1. Be₂F₈Zr (I4/m): r²SCAN0 total magnetic moment per atom 0.00 μB/atom